Relaxed structures from a DFT study of CHCC adsorbed on Al/Ir-terminated IrAl(110) precovered with 15.6 Al per nm²

They can include metastable forms and reference structures, such as a clean host or a free molecule. Learned potentials proposed many of the starting structures, and made any amorphous part.

A slab (Al48C3HIr32), relaxed in rev-vdW-DF2 with the first 32 atoms held:
84
Lattice="10.4141 0 0 -3.4714 9.8185 0 0 0 27.5" pbc="T T F"
Ir 0.868 1.227 6
Al 3.471 1.227 6
Ir 6.075 1.227 6
Al 8.678 1.227 6
Al 0 3.682 6
Ir 2.603 3.682 6
Al 5.207 3.682 6
Ir 7.81 3.682 6
Ir -0.868 6.136 6
Al 1.736 6.136 6
Ir 4.339 6.136 6
Al 6.943 6.136 6
Al -1.736 8.591 6
Ir 0.868 8.591 6
Al 3.471 8.591 6
Ir 6.075 8.591 6
Al 0 0 8.126
Ir 2.603 0 8.126
Al 5.207 0 8.126
Ir 7.81 0 8.126
Ir -0.868 2.455 8.126
Al 1.736 2.455 8.126
Ir 4.339 2.455 8.126
Al 6.943 2.455 8.126
Al -1.736 4.909 8.126
Ir 0.868 4.909 8.126
Al 3.471 4.909 8.126
Ir 6.075 4.909 8.126
Ir -2.603 7.364 8.126
Al 0 7.364 8.126
Ir 2.603 7.364 8.126
Al 5.207 7.364 8.126
Al 3.45 1.198 10.226
Ir 6.081 1.209 10.224
Ir 2.582 3.684 10.214
Al 5.206 3.699 10.226
Ir 7.822 3.69 10.234
Ir 0.86 1.219 10.265
Al 8.672 1.232 10.282
Al -0.003 3.686 10.27
Ir -0.869 6.142 10.252
Al 1.741 6.142 10.264
Ir 4.347 6.149 10.257
Al 6.937 6.152 10.278
Al -1.743 8.586 10.287
Ir 0.879 8.584 10.261
Al 3.478 8.601 10.3
Ir 6.071 8.601 10.271
Ir 4.303 2.442 12.285
Al 1.698 2.469 12.339
Al 6.862 2.483 12.267
Al 3.458 4.89 12.316
Al 8.643 4.94 12.329
Al -0.006 7.351 12.335
Al 5.204 0.048 12.396
Al 10.368 0.04 12.373
Al 5.208 7.408 12.408
Ir 7.796 0.072 12.544
Ir 9.515 2.496 12.488
Ir 0.91 4.907 12.454
Ir 6.035 4.886 12.454
Ir 2.659 7.351 12.489
Ir 7.786 7.365 12.494
Ir -0.84 9.795 12.487
Al 4.9 3.529 14.413
Al 3.103 1.549 14.49
Al 8.061 1.899 14.578
Al -0.474 4.242 14.603
Al 1.247 6.439 14.605
Al 3.016 8.829 14.595
Al -2.319 9.134 14.628
Al 7.266 4.696 14.734
Al 0.316 1.811 14.837
Al 2.148 4.014 14.836
Al 3.873 6.211 14.76
Al -1.461 6.685 14.803
Al 0.182 8.771 14.774
Al 6.35 7.05 14.956
Al 5.533 9.48 15.085
C 6.596 3.002 15.557
Al 5.043 0.707 16.04
C 6.316 2.475 16.761
C 5.793 1.656 17.619
H 5.813 1.568 18.699

A slab (Al48C3HIr32), relaxed in rev-vdW-DF2 with the first 32 atoms held:
84
Lattice="10.4141 0 0 -3.4714 9.8185 0 0 0 27.5" pbc="T T F"
Ir 0.868 1.227 6
Al 3.471 1.227 6
Ir 6.075 1.227 6
Al 8.678 1.227 6
Al 0 3.682 6
Ir 2.603 3.682 6
Al 5.207 3.682 6
Ir 7.81 3.682 6
Ir -0.868 6.136 6
Al 1.736 6.136 6
Ir 4.339 6.136 6
Al 6.943 6.136 6
Al -1.736 8.591 6
Ir 0.868 8.591 6
Al 3.471 8.591 6
Ir 6.075 8.591 6
Al 0 0 8.126
Ir 2.603 0 8.126
Al 5.207 0 8.126
Ir 7.81 0 8.126
Ir -0.868 2.455 8.126
Al 1.736 2.455 8.126
Ir 4.339 2.455 8.126
Al 6.943 2.455 8.126
Al -1.736 4.909 8.126
Ir 0.868 4.909 8.126
Al 3.471 4.909 8.126
Ir 6.075 4.909 8.126
Ir -2.603 7.364 8.126
Al 0 7.364 8.126
Ir 2.603 7.364 8.126
Al 5.207 7.364 8.126
Ir 0.874 1.233 10.242
Ir 6.083 1.233 10.248
Ir 2.6 3.674 10.242
Ir 4.33 6.127 10.23
Ir 0.865 8.582 10.248
Ir 6.081 8.603 10.23
Al 3.473 1.226 10.261
Al 8.678 1.246 10.262
Al -0.01 3.689 10.28
Al 5.205 3.686 10.28
Ir 7.804 3.691 10.261
Ir -0.878 6.139 10.261
Al 1.718 6.13 10.262
Al 6.934 6.143 10.276
Al -1.74 8.591 10.279
Al 3.462 8.598 10.258
Al -0.001 0.037 12.319
Al 5.193 0.01 12.327
Al 1.713 2.471 12.341
Al 3.436 4.897 12.319
Al 5.146 7.407 12.257
Ir 7.814 0.008 12.444
Al 6.914 2.502 12.371
Al 8.626 4.946 12.368
Al -0.054 7.375 12.37
Ir 2.597 7.357 12.444
Ir 4.359 2.435 12.459
Ir 9.543 2.458 12.464
Ir 0.864 4.911 12.464
Ir 6.045 4.964 12.501
Ir 7.75 7.374 12.5
Ir -0.843 9.806 12.459
Al 3.085 8.863 14.486
Al 2.892 1.638 14.633
Al 4.58 3.933 14.591
Al -0.649 4.142 14.626
Al 6.246 6.632 14.605
Al -2.183 9.101 14.591
Al 8.078 1.834 14.709
Al 3.47 6.284 14.689
Al 0.967 6.502 14.706
Al 5.644 9.364 14.69
Al 0.259 1.744 14.841
Al 1.915 4.085 14.841
Al 5.47 1.516 14.872
Al 7.13 4.261 14.92
Al -1.637 6.588 14.918
Al 0.392 9.065 14.873
C 4.662 7.75 15.486
C 4.746 7.688 16.905
C 4.808 7.643 18.122
H 4.862 7.603 19.189

A slab (Al48C3HIr32), relaxed in rev-vdW-DF2 with the first 32 atoms held:
84
Lattice="10.4141 0 0 -3.4714 9.8185 0 0 0 27.5" pbc="T T F"
Ir 0.868 1.227 6
Al 3.471 1.227 6
Ir 6.075 1.227 6
Al 8.678 1.227 6
Al 0 3.682 6
Ir 2.603 3.682 6
Al 5.207 3.682 6
Ir 7.81 3.682 6
Ir -0.868 6.136 6
Al 1.736 6.136 6
Ir 4.339 6.136 6
Al 6.943 6.136 6
Al -1.736 8.591 6
Ir 0.868 8.591 6
Al 3.471 8.591 6
Ir 6.075 8.591 6
Al 0 0 8.126
Ir 2.603 0 8.126
Al 5.207 0 8.126
Ir 7.81 0 8.126
Ir -0.868 2.455 8.126
Al 1.736 2.455 8.126
Ir 4.339 2.455 8.126
Al 6.943 2.455 8.126
Al -1.736 4.909 8.126
Ir 0.868 4.909 8.126
Al 3.471 4.909 8.126
Ir 6.075 4.909 8.126
Ir -2.603 7.364 8.126
Al 0 7.364 8.126
Ir 2.603 7.364 8.126
Al 5.207 7.364 8.126
Ir 0.871 1.216 10.229
Al -0.004 3.702 10.245
Ir 2.611 3.679 10.238
Ir 7.794 3.689 10.226
Ir -0.862 6.143 10.247
Ir 4.348 6.133 10.242
Ir 6.083 8.589 10.247
Al 3.461 1.223 10.28
Ir 6.063 1.226 10.253
Al 8.66 1.225 10.258
Al 5.203 3.677 10.27
Al 1.738 6.146 10.273
Al 6.942 6.14 10.276
Al -1.743 8.59 10.275
Ir 0.864 8.599 10.253
Al 3.471 8.597 10.274
Al 1.631 2.499 12.296
Al 3.446 4.931 12.337
Al 8.644 4.935 12.339
Al 5.197 7.379 12.349
Al 5.169 0.023 12.391
Ir 7.821 0 12.45
Al 10.366 0.062 12.365
Al 6.906 2.441 12.383
Ir 9.515 2.494 12.352
Al -0.018 7.398 12.354
Ir 2.628 7.371 12.436
Ir 2.573 0 12.496
Ir 4.309 2.429 12.479
Ir 0.881 4.927 12.469
Ir 6.082 4.859 12.457
Ir -2.59 7.358 12.474
Al 2.812 1.645 14.423
Al 8.467 1.606 14.544
Al -0.518 3.986 14.535
Al 4.7 4.061 14.562
Al 6.398 6.43 14.594
Al 1.201 6.564 14.591
Al -2.4 9.023 14.637
Al 2.903 9.029 14.584
Al 3.759 6.574 14.823
Al 7.243 3.982 14.935
Al 2.062 4.159 14.87
Al -1.457 6.561 14.871
Al 5.424 8.883 14.926
Al 0.167 8.948 15.022
Al 5.477 1.63 15.153
Al 0.502 1.913 15.862
C 3.758 0.895 16.074
C 2.798 1.246 16.922
C 1.664 1.582 17.488
H 1.418 1.531 18.549

A slab (Al48C3HIr32), relaxed in rev-vdW-DF2 with the first 32 atoms held:
84
Lattice="10.4141 0 0 -3.4714 9.8185 0 0 0 27.5" pbc="T T F"
Ir 0.868 1.227 6
Al 3.471 1.227 6
Ir 6.075 1.227 6
Al 8.678 1.227 6
Al 0 3.682 6
Ir 2.603 3.682 6
Al 5.207 3.682 6
Ir 7.81 3.682 6
Ir -0.868 6.136 6
Al 1.736 6.136 6
Ir 4.339 6.136 6
Al 6.943 6.136 6
Al -1.736 8.591 6
Ir 0.868 8.591 6
Al 3.471 8.591 6
Ir 6.075 8.591 6
Al 0 0 8.126
Ir 2.603 0 8.126
Al 5.207 0 8.126
Ir 7.81 0 8.126
Ir -0.868 2.455 8.126
Al 1.736 2.455 8.126
Ir 4.339 2.455 8.126
Al 6.943 2.455 8.126
Al -1.736 4.909 8.126
Ir 0.868 4.909 8.126
Al 3.471 4.909 8.126
Ir 6.075 4.909 8.126
Ir -2.603 7.364 8.126
Al 0 7.364 8.126
Ir 2.603 7.364 8.126
Al 5.207 7.364 8.126
Ir 0.849 1.219 10.241
Ir 2.59 3.682 10.227
Al 5.193 3.705 10.244
Ir 7.818 3.71 10.219
Ir 0.857 8.574 10.237
Ir 6.066 8.599 10.23
Al 3.442 1.213 10.259
Ir 6.07 1.217 10.258
Al 8.64 1.207 10.328
Al -0.003 3.703 10.257
Al 1.721 6.137 10.279
Ir -0.887 6.157 10.262
Ir 4.337 6.161 10.254
Al 6.93 6.174 10.291
Al -1.764 8.602 10.301
Al 3.487 8.618 10.319
Al 6.874 2.608 12.242
Al 1.696 2.488 12.315
Al 3.416 4.897 12.303
Al 8.608 4.977 12.349
Al 1.665 9.736 12.294
Al 10.213 0.059 12.362
Ir 4.317 2.444 12.413
Ir -0.865 2.516 12.4
Ir 6.003 4.95 12.445
Al -0.067 7.4 12.359
Al 5.147 7.525 12.402
Ir 2.561 0.023 12.482
Ir 0.828 4.923 12.501
Ir 2.634 7.324 12.47
Ir 7.713 7.455 12.546
Ir 7.566 0.378 13.096
Al 5.566 1.328 14.483
Al 4.779 3.834 14.497
Al 2.983 1.719 14.579
Al 8.289 2.346 14.557
Al 1.183 6.595 14.632
Al 0.431 2.059 14.741
Al -0.53 4.476 14.727
Al 7.216 4.867 14.749
Al 3.891 6.311 14.711
Al -1.472 6.947 14.844
Al 2.828 8.658 14.761
Al 0.223 9.093 14.848
Al -2.392 9.375 14.765
Al 2.094 4.198 14.861
Al 6.326 7.26 14.971
Al 5.201 9.609 15.338
C 6.392 3.001 15.519
C 7.114 2.261 16.375
C 8.193 1.471 16.55
H 8.8 1.514 17.462

A slab (Al48C3HIr32), relaxed in rev-vdW-DF2 with the first 32 atoms held:
84
Lattice="10.4141 0 0 -3.4714 9.8185 0 0 0 27.5" pbc="T T F"
Ir 0.868 1.227 6
Al 3.471 1.227 6
Ir 6.075 1.227 6
Al 8.678 1.227 6
Al 0 3.682 6
Ir 2.603 3.682 6
Al 5.207 3.682 6
Ir 7.81 3.682 6
Ir -0.868 6.136 6
Al 1.736 6.136 6
Ir 4.339 6.136 6
Al 6.943 6.136 6
Al -1.736 8.591 6
Ir 0.868 8.591 6
Al 3.471 8.591 6
Ir 6.075 8.591 6
Al 0 0 8.126
Ir 2.603 0 8.126
Al 5.207 0 8.126
Ir 7.81 0 8.126
Ir -0.868 2.455 8.126
Al 1.736 2.455 8.126
Ir 4.339 2.455 8.126
Al 6.943 2.455 8.126
Al -1.736 4.909 8.126
Ir 0.868 4.909 8.126
Al 3.471 4.909 8.126
Ir 6.075 4.909 8.126
Ir -2.603 7.364 8.126
Al 0 7.364 8.126
Ir 2.603 7.364 8.126
Al 5.207 7.364 8.126
Ir 0.868 1.221 10.243
Ir 2.612 3.67 10.239
Ir -0.875 6.142 10.242
Ir 4.365 6.129 10.246
Ir 0.864 8.598 10.24
Ir 6.08 8.59 10.245
Al 3.464 1.229 10.273
Ir 6.063 1.236 10.254
Al 8.668 1.23 10.268
Al -0.01 3.681 10.262
Al 5.205 3.685 10.284
Ir 7.791 3.692 10.253
Al 1.727 6.141 10.25
Al 6.943 6.142 10.278
Al -1.741 8.597 10.271
Al 3.469 8.604 10.26
Al 1.679 2.486 12.339
Al 8.656 4.924 12.332
Al 3.392 4.955 12.282
Al -0.016 7.402 12.323
Al 5.169 7.407 12.328
Al 5.171 0.031 12.354
Al 10.377 0.023 12.355
Ir 9.528 2.445 12.422
Al 6.901 2.469 12.364
Ir 0.852 4.904 12.422
Ir 2.597 7.361 12.407
Ir 2.608 0.026 12.462
Ir 7.795 0.002 12.45
Ir 4.342 2.486 12.511
Ir -2.6 7.362 12.476
Ir 6.078 4.921 12.59
Al 4.474 4.115 14.462
Al 2.794 1.642 14.604
Al 8.012 1.624 14.614
Al -0.549 4.151 14.574
Al 1.228 6.642 14.564
Al 6.391 6.664 14.599
Al 2.87 9.07 14.618
Al 3.751 6.638 14.722
Al -1.303 6.689 14.709
Al -2.344 9.038 14.67
Al 0.166 1.68 14.825
Al 7.319 4.133 14.771
Al 0.258 9.103 14.848
Al 1.936 4.163 14.897
Al 5.431 9.063 14.85
Al 5.344 1.652 15.079
C 5.37 3.383 16.093
C 6.761 5.567 16.284
C 5.963 4.468 16.446
H 7.298 6.028 17.116

A slab (Al48C3HIr32), relaxed in rev-vdW-DF2 with the first 32 atoms held:
84
Lattice="10.4141 0 0 -3.4714 9.8185 0 0 0 27.5" pbc="T T F"
Ir 0.868 1.227 6
Al 3.471 1.227 6
Ir 6.075 1.227 6
Al 8.678 1.227 6
Al 0 3.682 6
Ir 2.603 3.682 6
Al 5.207 3.682 6
Ir 7.81 3.682 6
Ir -0.868 6.136 6
Al 1.736 6.136 6
Ir 4.339 6.136 6
Al 6.943 6.136 6
Al -1.736 8.591 6
Ir 0.868 8.591 6
Al 3.471 8.591 6
Ir 6.075 8.591 6
Al 0 0 8.126
Ir 2.603 0 8.126
Al 5.207 0 8.126
Ir 7.81 0 8.126
Ir -0.868 2.455 8.126
Al 1.736 2.455 8.126
Ir 4.339 2.455 8.126
Al 6.943 2.455 8.126
Al -1.736 4.909 8.126
Ir 0.868 4.909 8.126
Al 3.471 4.909 8.126
Ir 6.075 4.909 8.126
Ir -2.603 7.364 8.126
Al 0 7.364 8.126
Ir 2.603 7.364 8.126
Al 5.207 7.364 8.126
Ir 6.078 1.216 10.228
Ir 2.587 3.689 10.226
Al 5.203 3.703 10.245
Ir 7.818 3.679 10.237
Ir -0.86 6.133 10.243
Ir 4.345 6.143 10.247
Ir 0.875 8.589 10.247
Ir 0.856 1.226 10.253
Al 3.453 1.225 10.258
Al 8.668 1.223 10.28
Al -0.004 3.678 10.27
Al 1.734 6.14 10.276
Al 6.945 6.147 10.273
Al -1.736 8.597 10.274
Al 3.464 8.59 10.275
Ir 6.071 8.599 10.253
Al 6.838 2.499 12.295
Al 3.436 4.935 12.339
Al 8.653 4.932 12.337
Al -0.01 7.379 12.349
Al 10.375 0.024 12.391
Al 5.159 0.063 12.365
Al 1.699 2.442 12.383
Ir 4.308 2.495 12.351
Ir -2.579 7.372 12.437
Al 5.189 7.399 12.354
Ir 2.614 0.001 12.45
Ir 7.779 0 12.496
Ir 9.516 2.428 12.479
Ir 0.874 4.858 12.457
Ir 6.088 4.929 12.469
Ir 2.615 7.357 12.474
Al 8.015 1.645 14.423
Al 3.258 1.609 14.544
Al 4.688 3.986 14.535
Al -0.51 4.061 14.563
Al 1.189 6.43 14.594
Al 6.407 6.566 14.592
Al -2.305 9.032 14.585
Al 2.806 9.023 14.638
Al -1.448 6.575 14.823
Al 2.035 3.982 14.935
Al 7.268 4.161 14.87
Al 3.748 6.561 14.869
Al 0.216 8.885 14.926
Al 5.372 8.949 15.023
Al 0.267 1.631 15.154
Al 5.707 1.913 15.861
C 8.961 0.896 16.074
C 8.002 1.248 16.923
C 6.868 1.584 17.489
H 6.623 1.539 18.55

A slab (Al48Ir32), relaxed in rev-vdW-DF2 with the first 32 atoms held:
80
Lattice="10.4141 0 0 -3.4714 9.8185 0 0 0 27.5" pbc="T T F"
Ir 0.868 1.227 6
Al 3.471 1.227 6
Ir 6.075 1.227 6
Al 8.678 1.227 6
Al 0 3.682 6
Ir 2.603 3.682 6
Al 5.207 3.682 6
Ir 7.81 3.682 6
Ir -0.868 6.136 6
Al 1.736 6.136 6
Ir 4.339 6.136 6
Al 6.943 6.136 6
Al -1.736 8.591 6
Ir 0.868 8.591 6
Al 3.471 8.591 6
Ir 6.075 8.591 6
Al 0 0 8.126
Ir 2.603 0 8.126
Al 5.207 0 8.126
Ir 7.81 0 8.126
Ir -0.868 2.455 8.126
Al 1.736 2.455 8.126
Ir 4.339 2.455 8.126
Al 6.943 2.455 8.126
Al -1.736 4.909 8.126
Ir 0.868 4.909 8.126
Al 3.471 4.909 8.126
Ir 6.075 4.909 8.126
Ir -2.603 7.364 8.126
Al 0 7.364 8.126
Ir 2.603 7.364 8.126
Al 5.207 7.364 8.126
Ir 0.871 1.226 10.241
Ir 6.078 1.226 10.241
Ir 2.606 3.68 10.241
Ir 7.814 3.68 10.242
Ir -0.865 6.135 10.241
Ir 4.342 6.135 10.241
Ir 0.871 8.59 10.241
Ir 6.077 8.59 10.241
Al 3.47 1.229 10.271
Al 8.677 1.229 10.272
Al -0.002 3.683 10.272
Al 5.205 3.684 10.271
Al 1.734 6.138 10.272
Al 6.941 6.138 10.271
Al -1.738 8.593 10.271
Al 3.469 8.593 10.272
Al 5.179 0.021 12.345
Al 10.386 0.021 12.346
Al 1.708 2.475 12.346
Al 6.915 2.475 12.346
Al 3.443 4.93 12.345
Al 8.65 4.93 12.346
Al -0.028 7.384 12.345
Al 5.178 7.384 12.345
Ir 4.345 2.451 12.449
Ir 6.08 4.906 12.449
Ir -2.599 7.361 12.45
Ir 2.609 7.361 12.449
Ir -0.862 9.815 12.449
Ir 4.345 9.816 12.45
Ir -0.862 2.451 12.453
Ir 0.873 4.906 12.45
Al 2.88 1.646 14.607
Al 8.086 1.646 14.609
Al -0.592 4.102 14.61
Al 4.616 4.102 14.607
Al 1.144 6.555 14.608
Al 6.351 6.555 14.607
Al -2.327 9.011 14.608
Al 2.88 9.011 14.608
Al 0.238 1.674 14.867
Al 5.445 1.674 14.867
Al 1.974 4.127 14.866
Al 7.181 4.128 14.867
Al -1.498 6.583 14.867
Al 3.709 6.583 14.868
Al 0.239 9.037 14.865
Al 5.446 9.037 14.866
